Computed values

Calculations on Cu3Sn (space group P63/mmc) (+3% biaxial strain in the (11-20) plane) with HSE06 hybrid DFT yield an average DOS within approximately ±0.2 eV of the Fermi level of 0.193 states/eV per atom, a ΔE vs. the undeformed cell of 12.40 meV/atom and a mean in-plane stress (negative in compression) of 4.940 GPa. With MS-B86bl, we obtain for VSn2S2Se4 (space group P3m1) (remark: doubtful: it includes the strain energy of another functional's geometry) an E_form of -0.36 eV atom⁻¹. With DFT (PBEsol), we obtain for NbPd2 (space group Immm) a cell volume per atom of 15.3 Å3/atom. With HSE06 hybrid DFT, we obtain for GaLa2Te (space group P4/mmm, tetragonal) a wavenumber of the lowest-lying optical phonon at the Brillouin zone centre (negative if imaginary) of 61.77 cm^-1. With LDA (VWN), we obtain for CuGaNi2 (space group P4/mmm, tetragonal) (on the lattice of Pt2CuGa) (remark: doubtful) a ⟨vF⟩ of 3.159 10⁵ m/s. Calculations on BaZnOS (space group P3m1) with GW (G₀W₀@HSE06) yield a computed band gap of 4.04 eV. In the lab, BaZnOS (orthorhombic) shows a band gap of 3.9 eV. Calculations on CNi3Ta8 (space group P422, tetragonal) with DFT (PBEsol) yield an E_form of -0.19 eV atom⁻¹. Calculations on CuRh2Si (space group Fm-3m, cubic) with HSE06 hybrid DFT yield an average DOS within approximately ±0.2 eV of the Fermi level of 0.268 states/eV per atom and a ⟨vF⟩ of 7.730 10⁵ m/s. Calculations on ordered Mg0.25Hg0.25Zn0.25Cd0.25Te (space group Cm, monoclinic) with DFT (PBEsol) (remark: without LO-TO splitting) yield an ω_max(Γ) of 256 cm^-1. With DFT-LDA, we obtain for ordered Mg0.5Zn0.5S0.5Se0.5 (space group R3m, rhombohedral) a cell volume per atom of 22.1 Å3/atom. Calculations on ordered Cd0.875Zn0.125S (space group P3m1, trigonal) with SG4 yield a cell volume per atom of 24.1 Å3/atom. Calculations on AgBiIn2Sn (space group P3m1, trigonal) with MACE-MPA-0 (machine-learned potential) (remark: without LO-TO splitting) yield an ω_max(Γ) of 114 cm^-1.